crystal  space group  case  method  remark  result
trigonal Ge3TeSe2  #156  Se_Te, in the growth that favours it most  r2SCAN+rVV10 with HSE06 band edges  Its formation energy is below zero at every Fermi level, so either the crystal takes up this defect in bulk, or a competing phase that would limit it isn't listed  defect formation energy of the 0 charge state for E_F at the valence band edge -0.12 eV
stannite CCdTS  -  V_Cd  r2SCAN with HSE06 band edges  further charges may be stable  acceptor level (0/-) above E_v 0.08 eV; acceptor level (0/-) below E_c 0.98 eV; double acceptor level (-/2-) above E_v 0.35 eV; double acceptor level (-/2-) below E_c 0.72 eV
(010)-oriented orthorhombic NiYGe3 surface  #65  outermost layer 2 Ge, subsurface Ni  r2SCAN meta-GGA  -  surface energy σ 1.65 J m⁻²
4H-carborundum  -  V_Si–Ti_Si pair  HSE06 hybrid DFT  Ti_Si–v_Si(+1) can rearrange into a lower defect; Ti_Si–v_Si can rearrange into a lower defect; shallow levels aren't counted  maximum stable charge 1 e
tetragonal AlGaAg2S4  #82  H_i  r2SCAN with HSE06 band edges  -  transition level (+/-) above E_v 1.89 eV; transition level (+/-) below E_c 0.82 eV
tetragonal AgK5O2S  #123  V_O  r2SCAN+rVV10 with HSE06 band edges  further charges may be stable  emission FWHM at room temperature for electron capture in charge state +1 0.43 eV
Ag2In2TeSe3  C2  F on Te's site  r2SCAN+rVV10 with HSE06 band edges  -  donor level (+/0) above E_v 0.92 eV; donor level (+/0) below E_c 0.01 eV
CrFe3Al2  Cmmm  (001) surface, ending in 3 Al over 3 Fe and, on the other side, ending in 3 Fe over Cr2Al  r2SCAN meta-GGA  -  average surface energy 2.11 J m⁻²; mean direction-averaged surface stress (tensile positive) 2.2 N/m